Simulation summary

[rev-vdW-DF2] surface reaction NiCl2(ads) → NiCl(ads) + Cl(ads) on Ni/Si-terminated NiSi(111) initially covered with N(CH3)2 at 3.5 per nm², 1.16 nm² cell (remark: the layer rearranges into a higher form than its reference, and a lower one may exist): Ni-Cl distance in the transition state (breaking bond) = 3.02 Å, magnitude of the transition state's imaginary frequency (rigid slab) = 62 cm-1, net Bader charge on the adsorbate in the transition state = -1.27 e, zero-point correction to the forward barrier = -0.01 eV